According to GGA-PBEsol, a (100) film of Pt2Ni3 (about 8 Å thick ({211} on the underlying cubic axes), with Mn for the outermost Pt) has a net moment of 1.30 μB/atom.

According to GGA-PBEsol, AgCuAs₂S₂ (Pmn2₁) has a density of states within about 0.4 eV of the Fermi level of 0.099 states/eV per atom.

At the GGA-PBEsol level, Y3In2Al3N8 (Cm) shows a lattice constant a of 21.05 Å, a lattice constant b of 3.204 Å, a lattice constant c of 5.598 Å, a density of 6.094 g/cm³, a mean distance to the nearest neighbour of 2.170 Å and a β of the conventional cell of 95.81 °.

According to DFT-LDA, LaMnSi₂(001) (Cmcm) (10.0 Å film) has a net moment of 0.49 μB/atom.

According to MACE-MPA-0 (machine-learned potential), the (11-20) surface of CrMnTe2 (R3m) (6.6 Å film) has a surface energy of 0.34 J/m2.

According to HSE06@PBE, Ge₄SnSiN₈ (I4̄) has a calculated band gap of 2.74 eV.

At the PET-OMat-S (machine-learned potential) level, the (001) surface of MgPt2Al (P21) (5.0 Å film) shows a surface energy of 1.17 J/m2.

According to PW91, the (111) surface of Ni (Fm-3m) (8.0 Å film) has a surface energy of 1.89 J/m2. When Ni (Fm-3m) is measured, the mean surface energy is 1.82 J/m².

At the HSEsol level, a free-standing 2D crystal of Mo₃S₄SeTe (Cm) (3 layers) shows a calculated band gap of 0.89 eV.

According to r²SCAN, Ca₂I₃Br (C2/m) has a mean electron mass of 0.68 m_e.

According to GGA-PBEsol, MnFePdNi (Pmm2) has a density of states within about 0.2 eV of the Fermi level of 0.887 states/eV per atom, a mean Fermi velocity of 3.053 10⁵ m/s, a spin polarisation near the Fermi level of -41.98 % and a largest spin moment on one atom of 3.249 μB.

According to r2SCAN+SOC, In substituting for Pd (9-fold site) in IrPd2NiGe2 (P4/nmm) (25% In) has a density of states within about 0.4 eV of the Fermi level of 0.320 states/eV per atom.

At the r²SCAN level, NaLiTa2O6 (R32) shows a volume of 11.3 Å³/atom.

According to revPBE, a neutral Pb vacancy in Pb2SSe (R-3m) (28-atom cell, from the pure elements) (remark: doubtful: it includes the strain energy of another functional's geometry) has a defect formation energy of 1.83 eV.

At the GGA-PBE level, a Si-on-Sc substitution in a sheet of ScTeCl (under +1% of biaxial strain in its plane, 14.3% Si) (remark: doubtful) shows an ionization energy of 4.89 eV.

At the EAM (force field) level, TiCoNi₂Al₂ (P3m1) shows an elastic constant C11 of 169.6 GPa, an elastic constant C12 of 85.50 GPa, an elastic constant C13 of 60.08 GPa, an elastic constant C33 of 200.3 GPa and an elastic constant C44 of 18.67 GPa.